compound & space group & system & method & remark & result \\
\hline
In3GaP3As & Pmm2 & - & DFT-PBEsol & without LO-TO splitting & highest zone-center phonon frequency 341 cm-1 \\
NbCu & P4/mmm & - & HISS & - & theoretical band gap 0.00 eV \\
MgSc2CSn & P4/mmm & - & DFT-r2SCAN & - & formation energy -0.71 eV/atom \\
MgCd4S5 & R3m & -1.2% biaxial strain in the (11-20) plane & DFT-PBEsol & - & theoretical band gap 1.25 eV \\
aluminum monoxycarbide & R-3m & at 6 GPa & MS0 & - & volume 9.6 Å³/atom \\
Cu2Al2STe3 & C2 & - & mBEEF & - & formation energy -0.54 eV/atom \\
TaIrTiAl & F-43m & - & DFT-PBEsol & not the ground state; without LO-TO splitting & highest zone-center phonon frequency 315 cm-1 \\
Ag2B2TeS2Se & C2 & - & DFT (LDA) & doubtful: the cell and its end members may not have kept one structure & energy of mixing from Ag2B2S3Se and Ag2B2Te3Se in the C2 structure -2.618 meV/atom \\